Stillinger-Weber (force field) run on Cd2SeTe [P3m1] finished: volume = 30.7 Å3/atom
HSE06 hybrid DFT run on AlCu2GaSe4 [I-4], shear strain of +3.6% between the [110] and [001] directions finished: lowest q = 0 optical phonon frequency ν_opt (minus sign if imaginary) = 63.58 cm^-1
HSE12s run on BaIrO6Si [P312] (remark: doubtful) finished: calculated band gap Eg = 1.33 eV
r²SCAN+D3(BJ) run on Br3F2HI3Sc3 [Cm] finished: H–neighbour distance averaged over the 3 closest atoms = 2.129 Å, F–neighbour distance averaged over the 3 closest atoms = 2.215 Å